strontium calcium magnesium telluride (SrCaMgTe3) (C2/c, monoclinic) by AK13 => calculated minimum direct band gap 3.372 eV